## gas-phase dissociation 1-C6H12 → CH3CH2CH2CHCHCH2 + H, parent molecule: 1-hexene
ωB97M-V//ωB97X-D3(BJ) results
remark: not checked against measurements
bond dissociation energy at 0 K: 3.56 eV

## the gas-phase dissociation C2F3I → CFI + CF2, parent molecule: trifluoroiodoethylene
ωB97M-V//ωB97X-D3(BJ) results
remark: not checked against measurements
bond dissociation energy at 0 K: 3.69 eV

## gas-phase dissociation La(vinyl)Cl2 → LaCl2 + C2H3
B2GP-PLYP-D3(BJ)//ωB97X-D3(BJ) results
remark: not checked against measurements
bond dissociation energy at 0 K: 3.40 eV

## the gas-phase dissociation ZrF4(thf) → ZrF4 + THF, thf: tetrahydrofuran
B2GP-PLYP-D3(BJ)//ωB97X-D3(BJ) results
remark: not checked against measurements
bond dissociation energy at 0 K: 1.07 eV